{"formula": "gaseous ZnH(SiH3)⁺", "case": "doublet, cation of: hydrido(silyl)zinc", "xc": "ωB97X-D3(BJ)", "Hirshfeld charge on the Zn atom [e]": 0.59, "Hirshfeld charge on the lone H on the central Zn [e]": -0.02, "Hirshfeld charge on the silyl ligand [e]": 0.43, "Hirshfeld spin population on the Zn atom": 0.27, "Hirshfeld spin population on the lone H on the central Zn": 0.18, "Hirshfeld spin population on the silyl ligand": 0.55}
{"formula": "In4Rb", "sg": "I4/mmm, no. 139", "case": "relaxed using the r2SCAN functional", "xc": "r2SCAN with spin–orbit coupling + Boltzmann transport with a constant mean free path", "remark": "the same calculation in r2SCAN missed its lab check; so anisotropic that a polycrystal's value can lie far from the mean", "apparent carrier density from the size of the mean Hall coefficient at 295 K [×10²² cm⁻³]": 2.20, "Hall mobility at 295 K per nm of mean free path [cm²/(V s)]": 1.22}
{"formula": "SiCl₂SiCl₃* → SiCl₃* + SiCl₂* on Si-terminated Mo₃Si(110)", "xc": "RPBE//rev-vdW-DF2", "remark": "not checked against measurements", "reaction energy (each species adsorbed separately) [eV]": -0.62}
{"formula": "β-Ga2O3(010) slab in vacuum (5 cation layers, bulk space group C2/m)", "case": "pristine surface, indexed using lattice parameters 12.2, 3.0 and 5.8 Å", "xc": "r2SCAN+rVV10", "remark": "not checked against measurements; it may have no barrier to the lower form; only metastable; the k-mesh can miss a band edge", "electron affinity (from the bulk band edge, face with the higher vacuum level) [eV]": 5.52, "electron affinity (from the bulk band edge, face with the lower vacuum level) [eV]": 4.75}
{"formula": "reaction NCl2(g) + e⁻ → NCl⁺(g) + Cl⁻(g) + e⁻", "xc": "CCSD(T)//ωB97X-D3(BJ)", "remark": "not checked against measurements", "thermochemical threshold energy at 0 K [eV]": 9.12}
{"formula": "the transition state of the gas-phase abstraction Rh(cod)Cp + CH3 → Rh(cyclo[CH2CH2CHCHCH2CHCHCH])Cp + CH4", "case": "doublet path; cod: 1,5-cyclooctadiene", "xc": "ωB97X-D3(BJ)", "magnitude of the imaginary frequency [cm-1]": 1560, "total Hirshfeld charge on the first reactant's atoms [e]": 0.03, "net spin population on the first reactant's atoms": 0.45}
{"formula": "HCl on β-Si3N4(0001) with surface coverages of 6.0 OH/nm² and 6.0 NH/nm²", "case": "not dissociated, surface concentration 0.67E14 cm-2", "xc": "HSE06-D3//r2SCAN+rVV10", "remark": "not checked against measurements; the surface is metastable, as it has a lower form", "adsorption energy (negative if bound) [eV]": -0.36}
{"formula": "Al in hcp Ru at the symmetric tilt grain boundary with boundary plane (10-11) and rotation axis [1-210]", "case": "on a Ru site at a distance of 1.9 Å from the grain boundary plane, 1 solute atom per 0.66 nm² of boundary", "xc": "r2SCAN", "remark": "this method missed its lab check", "segregation energy from a substitutional site in bulk Ru (negative if bound) [eV]": -0.13}
{"formula": "Ca-Zr co-doped wurtzite GaN with 16.7% Ca and 16.7% Zr on the cation sites", "case": "zero stress, one Ga32Ca8Zr8N48 special quasirandom structure (SQS), single-domain", "xc": "r2SCAN", "remark": "not checked against measurements", "piezoelectric constant e33 [C/m²]": 1.37, "piezoelectric constant e31 [C/m²]": -0.59, "piezoelectric constant e15 [C/m²]": -0.28, "piezoelectric constant e31,f of a clamped film [C/m²]": -1.28}
{"formula": "Σ5 (310) twin boundary in B20 CoSi", "xc": "PBEsol + Landauer transport", "remark": "the same calculation in r2SCAN missed its lab check on pure metals' clean boundaries; sensitive to the cell, as the crystal has few channels", "specific resistance [fΩ m²]": 30.0, "mean electron reflection probability [%]": 69.3, "Landauer conductance per area [×10¹⁵ S/m²]": 0.02306}
{"formula": "an extra Zn atom in amorphous Al2SiO5", "case": "Fermi level at mid-gap", "xc": "DD-PBE0 on r2SCAN geometries", "remark": "not checked against measurements; a learned potential made the glass", "most stable charge state [e]": 2}
{"formula": "amorphous SiO2 with 4.1 OH per nm²", "case": "full inhibitor layer of isopropanol (bound by iPrOH → C3H7O* + H*, opening a bond of the surface), 1.45 nm² cell, 1.4 molecules per nm²", "xc": "ωB97M-V//r2SCAN+rVV10", "remark": "r2SCAN+rVV10 missed its lab check on layers' densities and losses; one more molecule would fit; one patch of a glass that a learned potential made; sensitive to the site; the slab has a lower form; this layer may not form", "mean reaction energy per molecule [eV]": -1.30}
{"formula": "Langmuir–Hinshelwood step BH3* + Cl* → BH2* + HCl* on the (111) surface of Rh precovered with 6.0 Cl per nm²", "case": "supercell area of 1.01 nm²", "xc": "optB88-vdW//rev-vdW-DF2", "remark": "the same calculation in rev-vdW-DF2 missed its lab check on clean surfaces' barriers; the barrier may be too high, as the path starts above the reactants' lowest state; the layer rearranges into a higher form than its reference, and a lower one may exist; only an estimate, as no saddle converged; the clean surface's value is doubtful", "energy of the transition state less that on the clean surface, both relative to the gas [eV]": 0.75}
{"formula": "Si substituting for Co at the asymmetric 61.9° grain boundary (1 -5 5)/(-7 -1 1) (Σ17) in fluorite CoSi2", "case": "lowest arrangement found, 1.98 antisite atoms per nm²", "xc": "PBEsol", "remark": "not checked against measurements; a lower structure may exist", "segregation energy from a substitutional site in bulk CoSi2 (negative if bound) (mean per antisite atom) [eV]": -0.88}
{"formula": "amorphous indium gallium oxide with an atomic In:Ga ratio of 3:1", "case": "O atom (bonded to 2 In and 1 Ga; 3.83 Å from the defect) at an O vacancy holding one H (charge +1; as H on metal; the missing O was bonded to 3 In and 1 Ga; nearest metals Ga at 1.8 Å, In at 2.3 Å, In at 2.4 Å, In at 2.8 Å and In at 3.7 Å)", "xc": "LAK on r2SCAN geometries", "remark": "such values missed their lab check; a learned potential made the glass", "quadrupole coupling C_Q of ¹⁷O [MHz]": 4.88}
{"formula": "Co", "sg": "P63/mmc", "case": "cleavage through a sheet of Te on Co sites in the (0001) plane, 4.78 Te per nm² or 1 per 4 primitive cells of the plane, neutral cell, cut between atomic planes 1.98 Å apart, with Te on the relaxed surface after cleaving", "xc": "PBEsol", "work function (of the face with Te) [eV]": 4.40}